compound, space group, case, method, result
Zn2Rh3MgY3, Amm2, -, r²SCAN, average volume per atom 19.3 Å³/atom
Ir2Si3, P63/mmc, Ir-193 Mossbauer data, r²SCAN, chemical isomer shift of Ir relative to iridium metal 1.02 mm/s
Ga9Pd3Y2, C2/c, -, r²SCAN, electron occupation of the 4d subshell per yttrium atom 2.3; occupied Y 4d band centre relative to EF -3.07 eV; electron occupation of the 4d subshell per palladium atom 9.2; occupied Pd 4d band centre relative to EF -4.41 eV; electron occupation of the 4s subshell per gallium atom 1.1; occupied Ga 4s band centre relative to EF -7.07 eV
Ga3SrBa, Cmcm, -, r²SCAN, ΔEf -0.54 eV/atom